Simulation summary

HSE06 hybrid DFT predicts that t-phase Hf0.5Zr0.5O2 (P42/nmc) with 9.38% Ba (cation-site basis) and 4.69% compensating O vacancies (O-site basis) (relaxed lattice parameters and positions (zero stress), one Zr15Hf14Ba3O61 SQS, no configurational averaging) (remark: not checked against measurements; the tetragonal cell is distorted, and is tetragonal only on average) has a shortest pseudocubic lattice parameter of 5.166 Å, an intermediate pseudocubic lattice constant of 5.173 Å and a length of the longest pseudocubic cell edge of 5.214 Å.

HSE06 hybrid DFT predicts that Nb4CoP (P4/mcc) (r2SCAN-optimized geometry) has a v_F (Fermi-surface average) of 3.19 ×10⁵ m/s.

transition-state theory on rev-vdW-DF2//r²SCAN+rVV10 gives the reaction GeH3Cl(g) → GeH3* + Cl* (dissociative adsorption) at the two atoms of one dimer (bare Si and bare Si) on otherwise H-covered Si(001)-2×1 (2.36 nm² cell) (remark: r2SCAN+rVV10 missed its lab check on barriers) a log10 of the first-order rate constant in s⁻¹ for barrier crossing from the adsorbed state at 800 °C of 11.8 and a log10 of the first-order rate constant in s⁻¹ for barrier crossing from the adsorbed state at 1000 °C of 11.9.

HSE06 on r²SCAN geometries gives a Ga atom (bonded to 4 O at 1.81 to 1.88 Å) in a-InGaZnO4 obtained at a quenching rate of 3 K ps⁻¹ (pristine, quenched model 1) (remark: such values missed their lab check; a learned potential made the glass) a nuclear quadrupole coupling constant C_Q of ⁷¹Ga of -13.1 MHz.

scalar-relativistic PBE0 gives an isolated system of one neutral selenium atom and one neutral hafnium atom (lowest state identified, spin-unrestricted SCF) (remark: unlike r2SCAN's) a net unpaired electron count at an internuclear distance of 0.9 Å of 0.00 and a net unpaired electron count at an internuclear distance of 1.4 Å of 0.00.

transition-state theory on HSE06-D3(BJ)//r²SCAN+rVV10 predicts that H2 adsorbed on a full inhibitor layer of bis(dimethylamino)dimethylsilane (bound by SiMe2(NMe2)2 + H* → SiC4H12N* + C2H7N; 3.1 per nm²) on amorphous Ta2O5 surface with an OH density of 4.7 nm⁻² (supercell area 1.27 nm², p_gas = 10 Pa) (remark: r2SCAN+rVV10 missed its lab check on layers' densities and losses; one patch of a glass that a learned potential made; the slab has a lower form) has a log10 of the equilibrium site occupancy (fraction of sites) by the intact molecule at 250 °C, neglecting reactions of -6.6.

HSE06 + Boltzmann transport with a constant relaxation time predicts that CaNi2P2 (I4/mmm) (r2SCAN-optimized geometry) (remark: the same calculation in r2SCAN missed its lab check on Hall coefficients for a constant mean free path) has an ordinary low-field Hall coefficient R_H for B ∥ a at 295 K (negative for electrons) of -0.426 ×10⁻¹⁰ m³/C, an ordinary weak-field Hall coefficient at 295 K with the field along the c axis (negative for electron-like carriers) of -0.018 ×10⁻¹⁰ m³/C and a direction-averaged initial slope dρ_H/dB of the ordinary Hall resistivity at 295 K (negative if electron-like) of -0.290 ×10⁻¹⁰ m³/C.

r²SCAN+rVV10 gives TaI5 adsorbed on the α-cristobalite SiO2 (101) surface (4.9 single silanols nm⁻²) (coverage 0.61 × 10¹⁴ cm⁻², molecular state) a total Bader charge summed over the adsorbate atoms, net of nuclear charge of 0.07 e and a shift in the local vacuum level above the surface upon adsorption of -0.03 eV.

r²SCAN + Boltzmann transport with a constant mean free path predicts that CaRh2Si2 (I4/mmm) (r2SCAN structure) (remark: this method missed its lab check; the mean Hall coefficient's sign depends on the scattering that is assumed; the bands' parts of the mean Hall coefficient nearly cancel, so unequal scattering could change even its sign) has an ordinary low-field Hall coefficient R_H for B ∥ a at 295 K (negative for electrons) of 2.06 ×10⁻¹⁰ m³/C, an ordinary weak-field Hall coefficient at 295 K with the field along the c axis (negative for electron-like carriers) of -4.18 ×10⁻¹⁰ m³/C and a direction-averaged initial slope dρ_H/dB of the ordinary Hall resistivity at 295 K (negative if electron-like) of -0.020 ×10⁻¹⁰ m³/C.

HSE06 hybrid DFT predicts that NiHg4 (Im-3m) (r2SCAN structure) has a v_F (Fermi-surface average) of 8.69 ×10⁵ m/s.

RPBE//rev-vdW-DF2 gives the elementary reaction Rh(acac)3(ads) → Rh(CH3C(O)CHC(CH2)O)(acac)2(ads) + H(ads) on the Rh(111) surface (acac: acetylacetonate) (remark: the reactant is unbound in this method, so this means little) a reaction barrier measured from the adsorbed reactant of 0.50 eV.

RPBE on rescaled r²SCAN geometries predicts that a free-standing 1.26 nm diameter [001] nanowire of nickel monosilicide (NiSi) (Pnma) (longitudinal transport at 300 K, one 58-atom Ni29Si29 unit per period) (remark: not checked against measurements; partly reconstructed from the ideal cut) has a ballistic conductance at E − E_F = -0.2 eV of 3.61 G₀, a ballistic conductance at E − E_F = -0.1 eV of 4.28 G₀, a ballistic conductance at E − E_F = +0.1 eV of 5.62 G₀ and a ballistic conductance at E − E_F = +0.2 eV of 5.31 G₀.